Relaxed structures from a DFT study of F on O's site next to Si on La's site in La2O3 (P-3m1); at a 6-fold site of O

They can include metastable forms, forms that only their symmetry keeps from distorting, and reference structures, such as a clean host or a free molecule. Many lattices were held, and may come from another functional. Learned potentials proposed many of the starting structures, and made any amorphous part.

A supercell with the defect (1 F, 27 La, 41 O and 1 Si atoms, charge +2), relaxed in r2SCAN:
70
Lattice="9.8381 -3.408 0 1.9676 -10.224 -6.127 -1.9676 10.224 -6.127" pbc="T T T"
La 7.873 -4.56 -10.933
La 1.923 -1.163 -10.699
La 5.944 -1.181 -10.739
La -0.085 2.209 -10.666
O 3.936 -2.322 -10.071
O 1.972 1.124 -10.084
O 5.902 1.083 -10.076
O 9.74 -5.622 -10.009
O 7.832 -2.43 -9.993
Si 5.865 -5.683 -8.481
O 9.901 -7.995 -8.318
O 1.962 -1.194 -8.265
O 5.923 -1.146 -8.324
O 3.935 2.262 -8.308
O 7.894 2.264 -8.292
O -0.09 2.22 -8.233
O 5.832 -7.296 -8.128
O 4.472 -4.867 -8.123
O 7.278 -4.898 -8.14
La 2.023 -5.653 -7.651
La 1.942 1.092 -7.694
La 5.92 1.119 -7.673
La 0.023 4.521 -7.692
La 3.935 4.551 -7.744
La 7.848 -8.947 -7.613
La 9.765 -5.733 -7.605
La 7.759 -2.407 -7.585
La 4 -2.307 -7.617
O 5.882 -10.03 -6.255
O 2.131 -3.506 -6.228
O 9.695 -3.547 -6.245
O 1.96 3.453 -6.159
O 9.917 -10.282 -6.053
O 3.939 0.031 -6.149
O 5.875 3.44 -6.131
O 3.955 6.82 -6.111
O 7.835 6.82 -6.12
O -0.013 6.876 -6.067
F 3.701 -6.997 -6.017
O 8.207 -7.029 -6.022
O 5.863 -3.022 -5.976
O 7.853 0.088 -5.994
La 3.923 2.262 -4.832
La 1.933 5.739 -4.832
La 7.885 -4.554 -4.666
La 5.969 -7.981 -4.639
La 9.879 -7.998 -4.609
La 3.987 -4.439 -4.636
La 1.981 -1.099 -4.629
La 5.936 -1.07 -4.582
La 7.858 2.285 -4.617
La -0.004 2.354 -4.628
O 2.084 -5.721 -3.952
O 5.894 -5.693 -4.047
O 9.896 -5.661 -3.975
O 7.943 -2.257 -3.957
O 2.02 1.185 -3.974
O 3.893 4.547 -4.03
O 3.903 -2.21 -3.913
O 5.786 1.293 -3.878
O 0.09 4.634 -3.921
O 7.873 -4.545 -2.206
O 1.964 -1.05 -2.178
O 0.048 2.325 -2.187
O 3.954 -4.47 -2.15
O 5.935 -1.052 -2.123
La 9.861 -5.669 -1.573
La 7.899 -2.233 -1.557
La 3.952 -2.177 -1.538
La 1.992 1.179 -1.547

A supercell with the defect (1 F, 27 La, 41 O and 1 Si atoms, charge +2), relaxed in HSE06:
70
Lattice="9.8381 -3.408 0 1.9676 -10.224 -6.127 -1.9676 10.224 -6.127" pbc="T T T"
O 9.79 -3.412 -12.239
La 7.878 -4.562 -10.938
La 1.907 -1.175 -10.676
La 5.968 -1.189 -10.717
La -0.091 2.205 -10.652
O 3.934 -2.306 -10.072
O 1.972 1.113 -10.071
O 5.895 1.085 -10.063
O 9.735 -5.627 -10.003
O 7.836 -2.441 -9.98
Si 5.857 -5.68 -8.525
O 9.906 -8.01 -8.319
O 1.953 -1.197 -8.256
O 5.933 -1.139 -8.317
O 3.929 2.264 -8.303
O 7.895 2.255 -8.288
O 5.817 -7.293 -8.187
O 4.47 -4.86 -8.172
O 7.267 -4.903 -8.176
O -0.094 2.216 -8.223
La 3.936 4.55 -7.751
La 2.037 -5.641 -7.668
La 1.941 1.09 -7.701
La 5.917 1.124 -7.674
La 0.031 4.515 -7.699
La 7.832 -8.937 -7.627
La 9.753 -5.743 -7.61
La 7.754 -2.426 -7.588
La 4.004 -2.297 -7.618
O 5.874 -9.962 -6.301
O 9.64 -3.596 -6.264
O 2.184 -3.538 -6.237
O 3.926 0.043 -6.15
O 1.946 3.46 -6.165
O 5.87 3.441 -6.138
O 3.958 6.843 -6.108
O -0.008 6.893 -6.059
O 9.911 -10.322 -5.996
O 8.231 -7.059 -6.04
F 3.686 -7.021 -6.027
O 5.85 -2.998 -5.984
O 7.853 0.107 -5.954
La 3.914 2.26 -4.83
La 1.93 5.758 -4.837
La 5.962 -7.992 -4.619
La 9.871 -8.018 -4.599
La 7.898 -4.551 -4.639
La 3.985 -4.428 -4.614
La 1.984 -1.099 -4.61
La 5.943 -1.069 -4.578
La 7.852 2.276 -4.605
La -0.013 2.378 -4.611
O 3.89 4.555 -4.071
O 5.898 -5.694 -4.045
O 9.903 -5.674 -3.971
O 7.944 -2.259 -3.953
O 2.002 1.179 -3.986
O 2.088 -5.723 -3.94
O 3.901 -2.202 -3.904
O 5.777 1.294 -3.883
O 0.096 4.644 -3.921
O 7.878 -4.546 -2.2
O 1.962 -1.051 -2.181
O 0.036 2.335 -2.191
O 3.959 -4.461 -2.142
O 5.938 -1.049 -2.128
La 9.865 -5.678 -1.578
La 7.896 -2.23 -1.559
La 1.984 1.178 -1.56
La 3.957 -2.165 -1.546

A supercell with the defect (1 F, 27 La, 41 O and 1 Si atoms, charge +2), relaxed in PBEsol:
70
Lattice="9.8381 -3.408 0 1.9676 -10.224 -6.127 -1.9676 10.224 -6.127" pbc="T T T"
O 9.784 -3.41 -12.238
La 7.881 -4.559 -10.946
La 1.906 -1.179 -10.677
La 5.976 -1.19 -10.718
La -0.089 2.206 -10.656
O 3.936 -2.301 -10.072
O 1.972 1.109 -10.064
O 5.89 1.087 -10.058
O 9.736 -5.633 -10.005
O 7.839 -2.443 -9.976
Si 5.859 -5.679 -8.532
O 9.906 -8.012 -8.319
O 1.951 -1.201 -8.261
O 5.937 -1.141 -8.317
O 3.926 2.261 -8.306
O 7.895 2.25 -8.289
O 5.818 -7.309 -8.198
O 4.457 -4.852 -8.181
O 7.283 -4.897 -8.181
O -0.093 2.215 -8.224
La 2.047 -5.636 -7.671
La 1.938 1.085 -7.697
La 5.913 1.124 -7.673
La 0.036 4.514 -7.697
La 3.937 4.548 -7.747
La 7.823 -8.932 -7.632
La 9.753 -5.745 -7.609
La 7.758 -2.432 -7.588
La 4.004 -2.296 -7.617
O 5.868 -9.951 -6.316
O 9.639 -3.603 -6.265
O 2.189 -3.539 -6.235
O 3.925 0.041 -6.154
O 1.947 3.463 -6.169
O 5.867 3.439 -6.147
O -0.008 6.896 -6.054
O 3.966 6.851 -6.105
O 9.908 -10.331 -5.969
O 8.233 -7.061 -6.042
F 3.683 -7.029 -6.031
O 5.839 -2.996 -5.986
O 7.861 0.102 -5.939
La 3.912 2.26 -4.837
La 1.931 5.764 -4.844
La 5.956 -7.995 -4.615
La 9.869 -8.025 -4.6
La 7.901 -4.553 -4.635
La 3.983 -4.422 -4.608
La 1.981 -1.099 -4.609
La 5.945 -1.066 -4.58
La 7.855 2.274 -4.608
La -0.018 2.382 -4.614
O 3.891 4.557 -4.092
O 5.898 -5.695 -4.037
O 9.899 -5.678 -3.966
O 7.94 -2.263 -3.951
O 1.998 1.18 -3.986
O 2.09 -5.72 -3.933
O 3.903 -2.195 -3.898
O 5.78 1.294 -3.889
O 0.098 4.647 -3.922
O 7.879 -4.546 -2.201
O 1.958 -1.052 -2.186
O 0.031 2.341 -2.196
O 3.961 -4.454 -2.143
O 5.94 -1.043 -2.13
La 9.864 -5.682 -1.576
La 7.895 -2.231 -1.557
La 1.982 1.182 -1.561
La 3.957 -2.155 -1.543

A supercell with the defect (1 F, 27 La, 41 O and 1 Si atoms, charge +2), relaxed in RPBE:
70
Lattice="9.8381 -3.408 0 1.9676 -10.224 -6.127 -1.9676 10.224 -6.127" pbc="T T T"
La 7.878 -4.561 -10.939
La 1.922 -1.166 -10.7
La 5.951 -1.186 -10.739
La -0.087 2.209 -10.665
O 3.937 -2.32 -10.072
O 1.972 1.12 -10.085
O 5.899 1.078 -10.076
O 9.739 -5.622 -10.007
O 7.836 -2.437 -9.988
Si 5.866 -5.682 -8.466
O 9.901 -7.999 -8.315
O 1.964 -1.195 -8.263
O 5.928 -1.145 -8.318
O 3.934 2.265 -8.311
O 7.893 2.263 -8.291
O -0.09 2.222 -8.227
O 5.831 -7.31 -8.117
O 4.464 -4.859 -8.103
O 7.289 -4.894 -8.114
La 3.935 4.552 -7.751
La 2.026 -5.648 -7.654
La 1.943 1.091 -7.696
La 5.918 1.12 -7.673
La 0.025 4.523 -7.695
La 7.843 -8.947 -7.615
La 9.768 -5.735 -7.603
La 7.764 -2.41 -7.581
La 4.001 -2.304 -7.617
O 5.878 -10.027 -6.264
O 9.696 -3.552 -6.25
O 2.135 -3.509 -6.235
O 3.937 0.038 -6.153
O 1.96 3.457 -6.159
O 5.876 3.441 -6.133
O 3.958 6.826 -6.111
O 7.833 6.818 -6.123
O -0.012 6.88 -6.069
O 9.914 -10.297 -6.038
F 3.711 -6.993 -6.015
O 8.203 -7.037 -6.024
O 5.864 -3.025 -5.972
O 7.855 0.097 -5.985
La 3.921 2.262 -4.834
La 1.935 5.744 -4.838
La 7.885 -4.555 -4.671
La 5.969 -7.984 -4.642
La 9.876 -8.004 -4.612
La 3.988 -4.435 -4.64
La 1.979 -1.097 -4.632
La 5.939 -1.069 -4.585
La 7.857 2.283 -4.619
La -0.003 2.361 -4.629
O 5.895 -5.694 -4.06
O 2.084 -5.718 -3.952
O 9.897 -5.664 -3.982
O 7.948 -2.258 -3.963
O 2.017 1.185 -3.978
O 3.895 4.552 -4.031
O 3.901 -2.205 -3.918
O 5.783 1.293 -3.88
O 0.096 4.64 -3.921
O 3.957 -4.466 -2.151
O 7.872 -4.545 -2.209
O 1.961 -1.053 -2.18
O 0.047 2.328 -2.187
O 5.938 -1.052 -2.125
La 9.86 -5.671 -1.577
La 7.9 -2.233 -1.559
La 3.953 -2.172 -1.541
La 1.989 1.174 -1.548
